DFT results

- Ag5In4 [P-1], neutral missing Ag atom (VAg) (next to 6 Ag and 6 In), 36-atom cell, In-rich: PBEsol energy of formation 0.4 eV
- MgSc4Ir2Cu [R-3m], neutral Cu vacancy, 32-atom cell, from the pure elements: r²SCAN+SOC (remark: doubtful: it includes the strain energy of another functional's geometry) energy of formation 0.4 eV
- NbIn [I4/mmm], neutral interstitial N (N_i), 24-atom cell, Nb-rich: r²SCAN+SOC (remark: doubtful: it includes the strain energy of another functional's geometry) energy of formation -0.8 eV
- Sc3Se [P1], neutral interstitial C (C_i), 32-atom cell, Sc-rich: PBEsol (remark: doubtful: it relaxed to a cell whose proportions differ from the given one's by over 8%) energy of formation -0.3 eV
- V6MnIn [Pm-3], neutral missing vanadium atom (Va_V), 32-atom cell, from the pure elements: r2SCAN energy of formation 2.8 eV
- Mg12AuIn3 [P4/mmm], neutral Ar interstitial, 32-atom cell, from the pure elements: mBEEF (remark: doubtful: it includes the strain energy of another functional's geometry) energy of formation 5.2 eV
- AuAgCuIn [P3m1], neutral antisite Cu on the Ag sublattice (CuAg), 36-atom cell, from the pure elements: PET-MAD-S 1.6 (machine-learned potential) energy of formation 0.3 eV
- Y3Sc2InN6 [P-3m1], neutral N vacancy (next to 3 Sc and 3 Y), 48-atom cell, from the pure elements: HSE06 (remark: doubtful: it includes the strain energy of another functional's geometry) energy of formation 3.6 eV
- Ba2Au3Zn4Sn [C222], neutral antisite Sn on the Au sublattice (SnAu) (4-fold site), 30-atom cell, from the pure elements: SevenNet-l3i5 (machine-learned potential) energy of formation 0.1 eV
- Ca3Ga5 [P21/m], neutral missing Ca atom (VCa) (next to 4 Ca and 11 Ga), 32-atom cell, Ga-rich: SevenNet-0 (machine-learned potential) energy of formation 0.4 eV
- Sr3Si5 [P31m], neutral interstitial H (H_i), 24-atom cell, from the pure elements: LDA (remark: doubtful: it includes the strain energy of another functional's geometry) energy of formation -0.2 eV
- Y4Co4Ga [C2/m], neutral missing Co atom (VCo) (10-fold site), 27-atom cell, from the pure elements: r2SCAN energy of formation 0.5 eV
- MgLaRu2Ge2 [P4mm], neutral antisite Ge on the Ru sublattice (GeRu), 24-atom cell, from the pure elements: HSE06 (remark: doubtful: it includes the strain energy of another functional's geometry) energy of formation 2.6 eV
- La2FeZnO6 [R-3], neutral missing O atom (VO), 40-atom cell, from the pure elements: WC (remark: doubtful: it includes the strain energy of another functional's geometry) energy of formation 3.2 eV
- Mo2S3Se [Pmc21], neutral interstitial Cu (Cu_i), 24-atom cell, from the pure elements: HSE06+D3(BJ) (remark: doubtful: it includes the strain energy of another functional's geometry) energy of formation 1.1 eV
- In6N2PAs3 [P1], neutral missing N atom (VN) (site 2 of 2), 24-atom cell, from the pure elements: MACE-MPA-0 (machine-learned potential) energy of formation 0.3 eV
- PdAl5 [I4/mcm], neutral missing Al atom (VAl) (10-fold site), 48-atom cell, Al-rich: LDA (remark: doubtful: it includes the strain energy of another functional's geometry) energy of formation 0.9 eV
- Sb8Te3 [C2/m], neutral Sb self-interstitial (Sb_i), 33-atom cell, Sb-rich: r²SCAN+D4 (remark: doubtful: it includes the strain energy of another functional's geometry) energy of formation 2.1 eV
- Ti2MoC2Si [P63mc], neutral missing C atom (VC) (next to 6 Ti), 48-atom cell, from the pure elements: r²SCAN+D3(BJ) energy of formation 2.3 eV
- Cs4SSe [R-3m], neutral Se-on-S antisite, 24-atom cell, from the pure elements: vdW-DF-cx (remark: doubtful: it includes the strain energy of another functional's geometry) energy of formation 0.1 eV
- TiPtTe4 [P-3m1], neutral missing Te atom (VTe) (next to 3 Pt), 24-atom cell, from the pure elements: mBEEF (remark: doubtful: it includes the strain energy of another functional's geometry) energy of formation 1.5 eV
- Mg4Pt5Cu [P4/mmm], neutral Mg vacancy (site 1 of 2), 40-atom cell, from the pure elements: PET-OMAD-S (machine-learned potential) energy of formation 2.8 eV
- Pt4Pd3 [Immm], neutral missing Pd atom (VPd) (next to 6 Pd and 6 Pt), 35-atom cell, Pd-rich: SOGGA (remark: doubtful: it includes the strain energy of another functional's geometry) energy of formation 1.8 eV
- Ca3CoIn3Sn2 [P-62m], neutral antisite In on the Ca sublattice (InCa), 27-atom cell, from the pure elements: PET-OMAD-S (machine-learned potential) energy of formation 1.0 eV